Computed values

[PBEsol] SnFe3Ge2 (P6/mmm): stiffness matrix element C13 = 88.40 GPa, stiffness matrix element C33 = 262.2 GPa, stiffness matrix element C44 = 78.64 GPa, largest on-site spin moment = 1.208 μ_B, Poisson's ratio (Hill) = 0.310, longitudinal wave speed c_L in a polycrystal = 5.604 km/s
[PBEsol] rhombohedral NaPt₂S₃ (R3̄m): stiffness matrix element C13 = 20.32 GPa, stiffness matrix element C33 = 39.43 GPa, stiffness matrix element C44 = 7.03 GPa, Poisson's ratio (Hill) = 0.314, longitudinal wave speed c_L in a polycrystal = 3.000 km/s, S-wave velocity of the polycrystalline material = 1.563 km/s